Calculated properties

tetragonal AlCo₄Ti₅ (P4/mmm, no. 123) was studied in DFT (PBEsol), where its formation energy equals -0.40 eV per atom.
Within DFT (r2SCAN), orthorhombic Al₅Ru₆Sn (Cmmm, no. 65) is found to have a formation energy of -0.61 eV per atom.
AgAl3Bi2Se2 (P-4m2) was studied in PET-OMat-S (machine-learned potential), where its formation energy equals -0.19 eV per atom.
Co3GeO4 (I-42m) was studied in DFT (PBEsol), where its formation energy equals -0.72 eV per atom.
MgHgSi2P4 (I-4) was studied in SOGGA11 (remark: doubtful: it includes the strain energy of another functional's geometry), where its formation energy equals -0.27 eV per atom.
tetragonal Co₃Pt₅ (P4/mmm, no. 123) was studied in hybrid DFT (HSE06) (remark: doubtful: it includes the strain energy of another functional's geometry), where its formation energy equals -0.40 eV per atom.
orthorhombic BiIn₄P₂Sb (Pmm2, no. 25) was studied in DFT (PBEsol), where its formation energy equals -0.04 eV per atom.
trigonal MoNb₂O₆ (P-31m, no. 162) was studied in RPA@r²SCAN, where its formation energy equals -2.28 eV per atom.
orthorhombic NiW₅ (Cmmm, no. 65) was studied in DFT (r2SCAN) (remark: doubtful: it includes the strain energy of another functional's geometry), where its formation energy equals 0.17 eV per atom.
La2SbSe (Imma) was studied in TM (remark: doubtful: it includes the strain energy of another functional's geometry), where its formation energy equals -1.69 eV per atom.
Within DFT (PBEsol), cubic Au₇Nb (Fm-3m, no. 225) is found to have a formation energy of 0.13 eV per atom.
Within DFT (r2SCAN), rhombohedral As₄BiGaIn₄ (R3m, no. 160) is found to have a formation energy of -0.31 eV per atom.
YZnPb2 (P4/nmm) was studied in PET-OMAD-S (machine-learned potential), where its formation energy equals -0.33 eV per atom.
tetragonal As₃Lu₂Y (I4/mmm, no. 139) was studied in DFT (PBEsol), where its formation energy equals -1.50 eV per atom.
Within DFT (r2SCAN), monoclinic CoSc₅ (C2/m, no. 12) is found to have a formation energy of -0.07 eV per atom.
orthorhombic O₈Ta₂TiV (Cmmm, no. 65) was studied in DFT (r2SCAN), where its formation energy equals -3.03 eV per atom.